Computed values

When ZnCdNaF₆ in P4₂nm is calculated with r2SCAN, the saturation magnetization is 0.098 T and the spin polarization at the Fermi level is -100 %.
We ran r2SCAN+rVV10 on C12H12MnN10O2 in P21/c and found that its paramagnetic Curie–Weiss temperature is -1.1 K.
We ran r2SCAN+U on Co₂IO₆ in P2/m and found that its electron effective mass at 12° from the normal to the ab plane is 1.9 m_e and its electron effective mass at 12° from the a axis is 17 m_e.
When Ga₃Au₂La₃ in Cmcm is calculated with r2SCAN, the mean atomic volume is 24.8 A^3/atom.
We ran HSE06 on SiO₂ in Ama2 and found that its calculated bandgap is 7.56 eV. Measurements on SiO2 (quartz, P3121) find a band gap of 9.0 eV (approximate).
We ran r2SCAN+U on CeNa₃I₄Br₂ in C2 and found that its distance between the nearest cerium and bromine atoms is 2.94 Å, its distance between the nearest sodium and bromine atoms is 2.97 Å and its distance between the nearest cerium and iodine atoms is 3.16 Å.
When MoV₂Te₅Se in Cm is calculated with r2SCAN+rVV10, the mean atomic volume is 25.1 A^3/atom.
We ran r2SCAN on PdCuF₄ in Pc and found that its single-crystal elastic constant C11 is 149 GPa, its single-crystal elastic constant C12 is 75.6 GPa, its single-crystal elastic constant C13 is 80.3 GPa, its single-crystal elastic constant C22 is 82.6 GPa, its single-crystal elastic constant C23 is 70.0 GPa and its single-crystal elastic constant C33 is 100 GPa.
We ran r2SCAN on Rh₂VNb in P4/mmm and found that its ρλ along the worst axis is 10.5 ×10⁻¹⁶ Ω m².
We ran r2SCAN+U on TiIn₂LiCl₆ in P1̄ and found that its calculated bandgap is 1.60 eV.
When In₂Ra₂O₅ in Ima2 is calculated with r2SCAN shifted to the HSE06 gap, the na(589 nm) is 2.21, the refractive index for 589 nm light polarised parallel to the b-axis is 2.12 and the refractive index along the c axis at 589 nm is 2.11.
We ran r2SCAN on CsRb(O2)2 in C2/m and found that its effective mass of holes at an angle of 5° to [101̄] is 3.0 m_e, its effective hole mass parallel to b is 4.8 m_e and its effective mass of holes at an angle of 5° to [101] is 10 m_e.
When USF in P4/nmm is calculated with HSE06, the calculated bandgap is 0.00 eV.
When NiNaCs₂Br₆ in P3̄m1 is calculated with r2SCAN+U+rVV10, the Na quadrupolar coupling constant CQ (absolute value) is 0.786 MHz, the Na NQR frequency ν_NQR (highest line) is 0.393 MHz, the principal EFG component Vzz at the Ni site is -0.07 ×10²¹ V/m², the quadrupole asymmetry parameter for nickel is 0.00, the Ni quadrupolar coupling constant CQ (absolute value) is 0.265 MHz and the Ni NQR frequency ν_NQR (highest line) is 0.133 MHz.
We ran r2SCAN on YBaON in Pca2₁ and found that its shear modulus G is 19.6 GPa, its Young's modulus (Y) is 53.9 GPa, its Poisson's coefficient ν is 0.38, its crystallographic density Dx is 5.07 g/cm^3, its bulk modulus (K) is 63.9 GPa and its universal elastic anisotropy (AU) is 3.2.
We ran r2SCAN shifted to the HSE06 gap on NbInF₆ in R3̄m and found that its n⊥c (λ = 589 nm) is 1.73 and its refractive index along the c axis at 589 nm is 1.77.
When ZrCr₂Se₄ in C2/m is calculated with r2SCAN, the bulk modulus is 69 GPa.
When Ga₁₁LaSr₂O₂₀ in Cm is calculated with r2SCAN, the ratio of bulk to shear moduli (K/G) is 2.21, the longitudinal acoustic velocity is 5.89 km s⁻¹, the transverse sound velocity is 3.13 km s⁻¹, the mean sound speed is 3.50 km s⁻¹, the θ_Debye is 447 K and the minimum phonon thermal conductivity is 1.2 W/mK.
We ran r2SCAN on SnGa₃In₃ in P6₃/m and found that its number of electrons in occupied 5s states per In atom is 1.3, its band center ε_5s − EF of occupied In states is -4.42 eV, its number of electrons in occupied 5p states per In atom is 1.6, its band center ε_5p − EF of occupied In states is -4.00 eV, its number of electrons in occupied 4s states per Ga atom is 1.3 and its band center ε_4s − EF of occupied Ga states is -5.06 eV.
When Cu₃Ir₂Hf₄ in P3̄m1 is calculated with r2SCAN, the avg. Bader vol. (Hf) is 13.9 Å³, the avg. Bader vol. (Ir) is 25.3 Å³ and the avg. Bader vol. (Cu) is 15.5 Å³.
We ran r2SCAN+rVV10 on C₂₈H₂₆N₂Te₂ in P1̄ and found that its number of electrons in occupied 2p states per C atom is 2.9, its carbon 2p band centre (filled states only, valence band top at zero) is -5.19 eV, its number of electrons in occupied 1s states per H atom is 0.7, its hydrogen 1s band centre (filled states only, valence band top at zero) is -5.88 eV, its number of electrons in occupied 2p states per N atom is 3.2 and its nitrogen 2p band centre (filled states only, valence band top at zero) is -5.28 eV.
We ran r2SCAN on Al₂SrBaSi₂ in P3̄m1 and found that its principal EFG component Vzz at the Si site is 0.31 ×10²¹ V/m² and its quadrupole asymmetry parameter for silicon is 0.00.
When RbTlB2Br8 in R-3 is calculated with HSE06, the calculated minimum direct band gap is 5.59 eV, the calculated energy gap including spin-orbit interaction is 4.90 eV and the calculated spin-orbit-corrected direct band-gap energy is 4.97 eV.
When V4MoMn3 in P4/mmm is calculated with r2SCAN, the magnetization M is 0.00 Bohr magnetons per atom.